First-principles data

DFT-r2SCAN gives KBrCl2 [R-3m] ([1-100]–[0001] shear strain: +3%) a minimum optical phonon frequency ω_min at the Γ point (imaginary modes negative) of 82.16 cm^-1, an average electronic part of the relative permittivity of 2.509 and a zero-frequency electronic refractive index (directional average) of 1.584.
GFN1-xTB (tight binding) gives Al4P2AsSb [Amm2] (under biaxial strain of -1.5% in the (001) plane) a strain energy per atom of 2.970 meV/atom and an average in-plane stress (tensile positive) of -1.454 GPa.
DFT-r2SCAN predicts that AgCuZnAl [P4mm] has an average volume per atom of 14.2 A^3/atom.
DFT-PBEsol predicts that MgPb3Sn2Te6 [P3m1] (remark: without LO-TO splitting) has a highest optical phonon frequency at Γ of 200 cm^-1.
rSCAN gives CaS2 [I4/mcm] (same cell size and shape as SrS2) a calculated bandgap energy of 1.46 eV.
DFT (LDA) predicts that Sc4CSe3 [Cmmm] has a mean density of states in a window of roughly ±0.2 eV centred on EF of 0.389 states/eV per atom.
r2SCAN+D3(BJ) gives Ba2HfOS3 [Immm] (remark: without LO-TO splitting) a highest optical phonon frequency at Γ of 374 cm^-1.
SevenNet-l3i5 (machine-learned potential) predicts that AgZnGe [F-43m] (remark: without LO-TO splitting) has a highest optical phonon frequency at Γ of 147 cm^-1.
DFT-r2SCAN gives CaZrPbO5 [P-1] (-1.2% uniaxial strain parallel to [100]) a longest Pb–X distance (X = first-shell neighbor) of 2.365 Å and a mean lateral strain ε_lat of 0.409 %.
CHGNet 0.3.0 (machine-learned potential) gives BaVO2 [R-3m] (remark: not the ground state) an average volume per atom of 15.1 A^3/atom.
revPBE0 gives half-Heusler TiPtGe [F-43m] (+2% uniaxial strain parallel to [111]) a calculated bandgap energy of 2.23 eV.
DFT-HSE06 predicts that 2H-MoTe2 [P63/mmc] (-1.5% uniaxial strain along [1-100], other dimensions held) has a calculated bandgap energy of 1.19 eV. When unstrained MoTe2 (2H, P63/mmc) is measured, the band gap is 1.0 eV (indirect, bulk).
DFT-PBEsol predicts that Mo4Ru3Al [P4/mmm] has a minimum optical phonon frequency ω_min at the Γ point (imaginary modes negative) of 75.68 cm^-1, a basal-plane resistivity due to electron-phonon scattering at 300 K of 19.46 μΩ-cm, a c-axis electron-phonon resistivity at 300 K of 78.96 μΩ-cm, an e-ph coupling constant of 1.054 and an electronic mean free path at T = 300 K of 3.502 nm.
DFT-PBEsol gives SrRu2S4O2 [C2] (+2% biaxial strain in the (001) plane, other dimensions held) a minimum optical phonon frequency ω_min at the Γ point (imaginary modes negative) of 54.40 cm^-1.
DFT-HSE06 predicts that La2GaGe [Fm-3m] (remark: without LO-TO splitting) has a highest optical phonon frequency at Γ of 133 cm^-1.
GFN1-xTB (tight binding) predicts that Ge3C [P3m1] has an average volume per atom of 18.6 A^3/atom.
r2SCAN+rVV10 gives Au6Cu [P4/mmm] a mean density of states in a window of roughly ±0.2 eV centred on EF of 0.256 states/eV per atom.
DFT-PBEsol gives Ti3Pt3Sn2Si [P3m1] a θD from the mean sound velocity of 320.4 K.
PET-OMat-S+D3(BJ) (machine-learned potential) gives MgZn3Se2Te2 [P3m1] (under an applied pressure of 2 GPa) (remark: without LO-TO splitting) a highest optical phonon frequency at Γ of 335 cm^-1.
DFT-PBEsol predicts that Si3C [P-3m1] (+2% uniaxial strain parallel to [11-20]) has a calculated bandgap energy of 0.00 eV.
MACE-MPA-0+D3(BJ) (machine-learned potential) gives Tl2Ga2S3Te [P3m1] (under an applied pressure of 0.5 GPa) (remark: without LO-TO splitting) a highest optical phonon frequency at Γ of 276 cm^-1.
r2SCAN+rVV10 gives HfRh [Cmcm] a mean density of states in a window of roughly ±0.2 eV centred on EF of 0.540 states/eV per atom and a Fermi-surface average of vF of 4.527 10⁵ m/s.
DFT-HSE06 gives CoPS [Pmn2_1] a calculated bandgap energy of 1.17 eV. As measured, CoPS (pyrite-type derivative, tetragonal) has a band gap of 0.4 eV (298 K).
DFT-HSE06 gives LaGeAl3 [I4mm] a calculated bandgap energy of 0.00 eV.
HSE12s gives ZrTi3B2S2 [P3m1] a calculated bandgap energy of 0.00 eV.
OFR2 gives Sr4SnS5 [R-3m] an electron band mass of 0.42 m₀.
DFT-PBEsol gives Cd3Zn2Se2Te3 [Imm2] a polycrystalline shear wave velocity of 1.739 km/s and a θD from the mean sound velocity of 189.1 K.
WC predicts that Nb2VC3 [P-3m1] has an average volume per atom of 10.3 A^3/atom.
MACE-MPA-0 (machine-learned potential) predicts that Ag2Au2Sn [Cm] has a ΔHf of -0.07 eV/atom.
DFT-r2SCAN predicts that hcp Pb [P63/mmc] (started as hcp) (remark: doubtful) has a ΔE vs. FCC of 9.36 meV/atom.
SCAN+rVV10 gives BeAu2Br4 [I-42m] an average volume per atom of 26.8 A^3/atom.
PET-OMat-S (machine-learned potential) gives TlCu2InCl6 [R-3] a ΔHf of -0.99 eV/atom.